DFT results

compound  symmetry  theory  remark  net magnetic moment [μB per atom]
SnNbSe2  P-6m2  r²SCAN  -  0.00
K₆Na₂MnW₆O₂₄·12H₂O  R3̄m  r²SCAN+U+rVV10  the magnetic order is undecided  0.04
Ga₄O₇Pb  Pmn2₁  r²SCAN  -  0.00
H₅NaO₆P₂  Cc  r²SCAN  -  0.00
Mg2SnGeN4  Pc  r²SCAN  -  0.00
Ac₃I₃Sn  I4₁32  r²SCAN+rVV10  -  0.00
Ni₉Ti₂Zr  R3̄m  r²SCAN  -  0.00
Cl₈Li₆Zn  Fm3̄m  r²SCAN  -  0.00
AlGaSb₂  R3m  r²SCAN  -  0.00
2H-LiS₂Ta  -  r²SCAN  -  0.00
Cu3Au-type InZr₃  -  r²SCAN  -  0.00
ZnSnAs2  R-3m  r²SCAN  -  0.00
CuPS  Pnma  r²SCAN  -  0.00
Fe₆LuSn₆  P6/mmm  r²SCAN  -  0.00
AlCrO₆Sb  P4₂nm  r²SCAN  -  0.00
Cu₂GaNi₃  Cmmm  r²SCAN  -  0.00